compound & space group & theory & calculated band gap [eV] & measured \\
\hline
C$_5$H$_{14}$AsNO$_4$ & #4 & HSE06 hybrid DFT & 6.64 & - \\
SrTaO3 & P4/mbm & HSE06 hybrid DFT & 0.00 & - \\
Nb-Ni-Ga compound NbNiGa & #216 & HSE06 hybrid DFT & 0.21 & - \\
La3Mg4Ge4 & Immm & r2SCAN meta-GGA & 0.00 & - \\
RuLa$_2$Ra$_4$SbO$_{12}$ & #166 & r2SCAN meta-GGA & 1.52 & - \\
C$_{33}$H$_{34}$BLiN$_2$O$_6$ & #1 & HSE06 hybrid DFT & 4.58 & - \\
lead manganese protactinium oxide (PbMnPa$_2$O$_8$) & #65 & r2SCAN meta-GGA & 0.12 & - \\
rubidium magnesium fluoride (Rb$_2$Mg$_3$F$_8$) & #12 & HSE06 hybrid DFT & 8.34 & - \\
lithium thallium vanadium bromide (LiTl$_2$VBr$_6$) & #2 & HSE06 hybrid DFT & 2.60 & - \\
potassium sodium selenide (KNaSe$_3$) & #36 & HSE06 hybrid DFT & 1.60 & - \\
Sc-Co-Rh compound Sc$_3$CoRh$_2$ & #164 & r2SCAN meta-GGA & 0.00 & - \\
Mg$_2$PSe & #160 & HSE06 hybrid DFT & 1.13 & - \\
Zr-Co-Ni-Ga compound ZrCoNiGa & #216 & r2SCAN meta-GGA & 0.00 & - \\
Sr3BiO6 & R-3 & r2SCAN meta-GGA & 0.00 & - \\
silver niobium fluoride (AgNbF$_6$) & #132 & HSE06 hybrid DFT & 4.71 & - \\
SrSnS2 & P21/c & HSE06 hybrid DFT & 1.84 & - \\
silver tin fluoride (AgSnF$_5$) & #15 & HSE06 hybrid DFT & 3.27 & - \\
ZrTiN & C2/m & HSE06 hybrid DFT & 0.00 & - \\
Ca2MnGeO6 & P21/c & HSE06 hybrid DFT & 2.64 & - \\
C32H30N4O10 & P-1 & r2SCAN+rVV10 & 3.03 & - \\
K$_3$Sb$_7$O$_9$S$_3$ & #173 & HSE06 hybrid DFT & 2.54 & optical gap 2.29 eV (cetineite, single crystal, 298 K, optical absorption threshold) \\
C16H12Cl2N4Zn & P-1 & HSE06 hybrid DFT & 3.08 & - \\
Li$_2$MnFeB$_2$O$_6$ & #9 & HSE06 hybrid DFT & 3.83 & - \\
cesium thallium uranium telluride (Cs$_3$TlU$_2$Te$_6$) & #12 & HSE06 hybrid DFT & 1.40 & - \\